Computed values

Calculations on PbBe4SSe4 (I-4m2) (on the lattice of CdBe4SSe4) with DD-r2SCANH yield a theoretical energy band gap of 1.24 eV.
Calculations on BaMgTe2 (Cmcm) with GW (G0W0 from PBEsol) yield a theoretical energy band gap of 2.33 eV.
Calculations on LaPtGe3 (I4mm) (+3% uniaxial strain along [001], other dimensions held) with MGGAC yield a theoretical energy band gap of 0.00 eV.
Calculations on ordered In0.25Ga0.75Te0.5Se0.5 (R3m) (-1% biaxial strain in the (0001) plane) with DD-r2SCANH+SOC yield a theoretical energy band gap of 0.92 eV.
With DFT (PBEsol), we obtain for Sr2CdO3 (Immm) (on the lattice of Ca2CdO3) a theoretical energy band gap of 2.45 eV.
With GW (G0W0 from r2SCAN), we obtain for CaGe3S4 (Pm) (-1.2% biaxial strain in the (010) plane) a theoretical energy band gap of 0.98 eV.
With DFT (r2SCAN), we obtain for ordered CdS0.8Se0.2 (Cm) (+1.5% uniaxial strain along [010]) a theoretical energy band gap of 1.39 eV.
Calculations on ZrCuGe2 (P4/nmm) with HSE12s yield a theoretical energy band gap of 0.00 eV.
Calculations on Zn3TeN4 (I-42m) with DFT (PBEsol) yield a theoretical energy band gap of 0.30 eV.
Calculations on ordered InSb0.25P0.75 (Pm-3m) with hybrid DFT (HSE06) yield a theoretical energy band gap of 0.00 eV.
Calculations on Sr2ZnSe2F2 (P-4m2) with DFT (LDA) yield a theoretical energy band gap of 2.26 eV.
With hybrid DFT (HSE06), we obtain for YCu4Ag (F-43m) (on the lattice of YPd4Ag) a theoretical energy band gap of 0.00 eV.
Calculations on RbAg2AuS2 (C2/m) (+1.6% biaxial strain in the (010) plane) with DD-RSH-CAM+SOC yield a theoretical energy band gap of 3.31 eV.
With M11, we obtain for Ga2STe2 (Imm2) a theoretical energy band gap of 6.65 eV.
Calculations on PtIrCu2 (Fm-3m) with hybrid DFT (HSE06) yield a theoretical energy band gap of 0.00 eV.
With HSE03, we obtain for V3B4 (Immm) (on the lattice of Ti3B4) a theoretical energy band gap of 0.00 eV.